First-principles data

crystal	symmetry	case	functional	remark	result
MoCp(CO)2(NO) adsorbed on Mo(110) precovered with 11.4 O per nm²	-	1.75 nm² cell	optB88-vdW//rev-vdW-DF2	the same calculation in rev-vdW-DF2 missed its lab check on clean surfaces; the layer rearranges into a higher form than its reference, and a lower one may exist; an adsorbed state may be short-lived; it may split as it lands; the layer has a lower arrangement that the search missed	change in adsorption energy from the clean surface (positive if weaker) 2.96 eV
bare C54-TiSi2(001)	-	reaction HfCp2Me2 → Hf(C5H5)2Me* + Me* (with further changes of bonds; HfCp2Me2 = bis(cyclopentadienyl)dimethylhafnium), 1.57 nm² cell	optB88-vdW//r2SCAN+rVV10	r2SCAN+rVV10 missed its lab check on barriers; a lower path may exist; a lower, reacted state exists; the slab has a lower form	activation barrier (from the adsorbed state) 0.67 eV
surface step AlH2(acac)* → AlH2* + acac* on the Cu(111) surface	-	acac: acetylacetonate	rev-vdW-DF2	this method missed its lab check; only an estimate, as no saddle converged; further bonds break past the saddle	activation barrier from the adsorbed reactant 1.99 eV; energy of the transition state relative to the gas-phase reactant 0.59 eV
H-occupied O vacancy in amorphous In-Zn oxide with In:Zn = 1:1	-	averaged over sites, E_F = CBM, ½O2 and ½H2 references	DD-PBE0	a learned potential made the glass; not checked against measurements; some of its traps are shallow in r2SCAN, and may ionise in a larger cell	formation energy (charge -1) 4.38 eV
Ru(0001), with a full layer of H in fcc hollows	-	band of the in-plane vibration of H bonded to three Ru (the lower in wavenumber of 2 such; 26 modes per cell), supercell cross-section 1.0 nm²	DFT (PBEsol)	not checked against measurements	infrared intensity (per cell, field normal to the surface) 0.0 km/mol
clean InP(110) surface after uptake of 4.1 Cl atoms/nm²	-	1.47 nm^2 surface supercell	rev-vdW-DF2//r2SCAN+rVV10	a rebuilt layer, which a real surface needn't reach; r2SCAN+rVV10 missed its lab check on level shifts	shift of the vacuum level from the unmodified surface (against the potential deep in the slab) 1.27 eV
reactant complex of the gas-phase reaction HfCp2Cl2 + HOSiH2OSiH2OH → Hf(OSiH2OSiH2OH)CpCl2 + CpH	-	singlet; path: direct proton transfer from the second OH; second reactant: a molecular model of a pair of neighbouring silanols; surface modeled: silica	ωB97X-D3(BJ)	-	entropy at 298 K and 1 bar relative to the separated reactants -191.5 J/(mol K); total Hirshfeld charge on the first reactant's atoms 0.12 e
monoclinic (P21/c) HfO2 with Gd on 6.25% and Sc on 6.25% of cation sites and compensating vacancies on 3.12% of O sites	-	zero stress, one Hf28Gd2Sc2O62 special quasirandom structure (SQS)	r2SCAN+rVV10	not checked against measurements	mean optical permittivity 4.49
manganese diffusion along the coincidence-site-lattice interface between copper (111) and nitrogen-terminated TiN(111)	-	coincidence-site match of 4:3 surface cells, θ = 30°, TiN strain -2.4%, -2.4%	DFT (PBEsol)	the same calculation in r2SCAN missed its lab check; an idealized interface	energy of the substitutional Mn above the most stable state of Mn there 0.00 eV; energy of the pair of substitutional Mn and a vacancy on Cu sites above the most stable state of Mn there 0.39 eV
H-terminated 4H-SiC(0001) (one H per surface Si)	-	surface Si atom (bonded to 3 C, and to O of the adsorbate; level with the adsorbate-free surface's top heavy atom; one of 2 alike) beside reacted O2 (split into 2 × OH (with H from the slab, on Si)), surface coverage 1.02 nm⁻²	HSE06 ΔSCF on r2SCAN+rVV10 geometries	other products may be lower	core-level Si 2p3/2 binding energy (from the vacuum level of the adsorbate-free surface, calibrated to one measured line) 105.94 eV; core-level Si 2p3/2 binding-energy shift (relative to the substrate's own line) 0.30 eV
added Ga atom in a-SiBCN (8% H)	-	+3 charge state, Fermi level at the middle of the gap, averaged over supercells using the most stable site in each	PBEsol on r2SCAN geometries	not checked against measurements; the glass is a bond-switching model; the guest binds to a flaw of the glass in some cells; the glass settled further in some cells	solution energy (against bulk Ga) 2.17 eV; solution energy (against a free Ga atom) -0.90 eV
180°-twisted heterobilayer of PtSe2 atop HfSe2 sliding from the stacking sequence AbC AcB to AbC BaC	-	atomic planes listed from the bottom, A/B/C for anions, layers strained to share one in-plane unit cell	DFT (LDA)	not checked against measurements; the LDA lacks long-range dispersion	interlayer binding energy (in AbC AcB stacking) 13.75 meV/Å²
a-InGaZnO4 obtained at a quenching rate of 270 K ps⁻¹	-	O vacancy (charge +1; the missing O was bonded to 2 In and 1 Ga; nearest metals Ga at 1.8 Å, In at 2.0 Å, In at 2.5 Å, Ga at 3.5 Å and In at 3.5 Å)	LAK on r2SCAN geometries	not checked against measurements; a learned potential made the glass; this form is never the stable one in HSE06	standard deviation of the whole ESR pattern from In, Ga and H hyperfine splittings 95.0 mT; standard deviation of the whole ESR pattern from In, Ga and H hyperfine splittings (without the nucleus that adds most) 33.0 mT; participation ratio of the spin (as a share of a cell of about 170 atoms) 0.036
pristine W(110)	-	reaction [S]* + Hf(OiPr)4 → OiPr* + [S]Hf(OiPr)3* (Hf(OiPr)4 = tetraisopropoxohafnium) at a full inhibitor layer of butanethiol (bound by BuSH → C4H9* + S* + ½ H2; 2.7 per nm²), simulation cell cross-section 1.48 nm²	rev-vdW-DF2//r2SCAN+rVV10	not checked against measurements; an unconfirmed saddle	transition-state energy (relative to the separated reactants) 0.31 eV
cubic diamond (carbon)	-	fluorine in an interstitial position	DFT (r2SCAN)	-	distance from the F atom to its nearest neighbour, C (charge 0) 1.30 Å; distance from the F atom to its nearest neighbour, C (charge -1) 1.29 Å
polar orthorhombic (Pca21) HfO2 with Mo on 12.5% of the cation sites and compensating vacancies on 6.25% of the cation sites	-	stress-free, one quasi-random Hf26Mo4O64 cell, lowest unconstrained path found for polarization reversal in 32 formula units	HSE06 on r2SCAN+rVV10 geometries	the saddle is unconfirmed	calculated band gap (at the transition state) 3.64 eV
a free-standing (-101) film of 8 cation layers cut from monoclinic (P21/c) Hf0.5Zr0.5O2	-	Hf and Zr in alternate planes, with 1 H2O taken up on each face per 35 Å² cell	r2SCAN+rVV10	not checked against measurements; sensitive to the arrangement of H; the k-mesh can miss a band edge	electron affinity (from the bulk band edge, mean of both faces) 2.70 eV
monoclinic ZrO2	P21/c	Sb on Zr's site, in its lowest form at each charge	hybrid DFT (HSE06)	not checked against measurements	relaxation volume (charge -1, Fermi level at the valence band top) 9.5 Å³; relaxation volume (charge -1, Fermi level at the conduction band bottom) 10.0 Å³; slope of the formation energy with tensile biaxial strain in the (001) plane (charge -1, Fermi level at the valence band top) -171 meV/%; slope of the formation energy with tensile strain under uniaxial stress along [100] (charge -1, Fermi level at the valence band top) -89 meV/%
gaseous MoO2ClI	-	name: chloroiododioxomolybdenum	ωB97M-V//ωB97X-D3(BJ)	-	Mo 4d share of the extra electron's orbital in the relaxed anion 59 %; O 2p share of the extra electron's orbital in the relaxed anion 16 %; I 5p share of the extra electron's orbital in the relaxed anion 10 %; Cl 3p share of the extra electron's orbital in the relaxed anion 8 %; share of the extra electron's orbital in the relaxed anion that lies outside the free atoms' occupied shells 5 %; root-mean-square radius of the extra electron's orbital in the relaxed anion 1.7 Å
a free-standing (001) film of 6 cation layers cut from anatase (I41/amd) TiO2	-	2×2 cell, with 8 H2O taken up on each face per 57 Å² cell	one-shot HSE06 on r2SCAN+rVV10 orbitals and geometries	not checked against measurements; some molecules are loosely bound and turn easily; sensitive to the arrangement of H	change in ionisation energy from the bare film (from the bulk band edge, mean of both faces) -0.80 eV
bare TiN(100) surface	-	recoil ejection of N from the surface, kick 25° from the outward normal at a random open azimuth to the N atom, which has 5 N-Ti bonds to the surface and is outermost, 0.71 nm² cell at 0 K	r2SCAN molecular dynamics	not checked against measurements; from the kinematics of one elastic head-on hit from behind, so not a sputtering threshold	minimum He ion energy to give the threshold recoil 16.5 eV; minimum Ne ion energy to give the threshold recoil 11.8 eV; minimum Ar ion energy to give the threshold recoil 14.8 eV; minimum Kr ion energy to give the threshold recoil 23.3 eV; minimum Xe ion energy to give the threshold recoil 32.8 eV; minimum electron energy to give the threshold recoil 68.3 keV
Ni substitutional at the W site of freestanding single-layer 2H-WS2	-	-	r2SCAN+rVV10	such values missed their lab check	transition level above valence band (+1/0) 0.22 eV; transition level below conduction band (+1/0) 1.75 eV; transition level relative to the vacuum level (+1/0) -5.73 eV; transition level above valence band (0/-1) 1.35 eV; transition level below conduction band (0/-1) 0.62 eV; transition level relative to the vacuum level (0/-1) -4.60 eV
gas-phase dissociative ionization e⁻ + HfCl3(dmp) → HfCl2(dmp) + Cl⁺ + 2 e⁻	-	dmp: 3-dimethylaminopropyl	B2GP-PLYP-D3(BJ)//ωB97X-D3(BJ)	not checked against measurements	thermochemical threshold energy at 0 K 18.31 eV
interstitial H in amorphous In2O3	-	180-atom sample no. 7	DD-PBE0 + transition-state theory with r2SCAN prefactors	a learned potential made the glass; the activation energy is too high, to judge by measurements	log10 of the defect's diffusivity in cm²/s (charge +1, at 100 °C) -18.3; log10 of the defect's diffusivity in cm²/s (charge +1, at 200 °C) -14.7; log10 of the defect's diffusivity in cm²/s (charge +1, at 300 °C) -12.4; log10 of the defect's diffusivity in cm²/s (charge +1, at 400 °C) -10.9